{"formula": "In3As2P", "sg": "Cmc2_1", "xc": "DFT (r2SCAN)", "bulk modulus [GPa]": 61}
{"formula": "K2NaFeO3", "sg": "Cmme", "case": "S substituting for O (next to 1 Fe), 1 in 12", "xc": "DFT (r2SCAN)", "substitution energy [eV]": 1.25}
{"formula": "Ti2TaCo3", "sg": "Imma", "case": "(001) surface, 5.9 Å film", "xc": "DFT (r2SCAN)", "density of states within about 0.2 eV of the Fermi level [states/eV per atom]": 0.867}
{"formula": "KNaCu2Te2", "sg": "P-3m1", "xc": "DFT-PBEsol", "bulk modulus [GPa]": 35}
{"formula": "SrMg2Y", "sg": "P4/mmm", "case": "(110) surface, 5.6 Å film", "xc": "hybrid DFT (HSE06)", "density of states within about 0.2 eV of the Fermi level [states/eV per atom]": 0.686}
{"formula": "CdZn2O3", "sg": "Cc", "case": "neutral H interstitial, 36-atom cell", "xc": "DFT (r2SCAN)", "largest shift of a host atom [Å]": 0.520}
{"formula": "Cd3ZnSe2Te2", "sg": "Pmm2", "case": "Cd-site In (site 1 of 3), site fraction 1/12", "xc": "DFT (r2SCAN)", "lattice constant a [Å]": 4.413, "lattice constant b [Å]": 4.414, "lattice constant c [Å]": 12.56, "mean distance from the doped site to its 4 nearest neighbours [Å]": 2.816, "change in volume per atom [%]": 1.095}
{"formula": "AgZn2BO4", "sg": "I-42m", "xc": "MACE-MPA-0 (machine-learned potential)", "formation energy [eV/atom]": -1.57}
{"formula": "Ga2Al4N3P3", "sg": "P3m1", "case": "Ga-site Sn (4-fold site), site fraction 1/8", "xc": "DFT (r2SCAN)", "calculated gap between filled and empty levels [eV]": 0.000}
{"formula": "Cr3Mn3Te8", "sg": "R-3m", "case": "Te-site S (next to 3 Cr and 1 Mn), site fraction 1/16", "xc": "DFT (r2SCAN)", "lattice constant a [Å]": 8.103, "lattice constant c [Å]": 19.93, "mean distance from the doped site to its 4 nearest neighbours [Å]": 2.517, "change in volume per atom [%]": -2.399}
{"formula": "ZrWSi", "sg": "Pnma", "xc": "DFT (r2SCAN)", "formation energy [eV/atom]": -0.68}
{"formula": "Pb7Se6Te", "sg": "P-1", "case": "neutral vacant Pb site (site 4 of 4), 28-atom supercell, referenced to the pure elements", "xc": "rMS-RPBEl", "remark": "doubtful: it includes the strain energy of another functional's geometry", "formation energy [eV]": 1.91}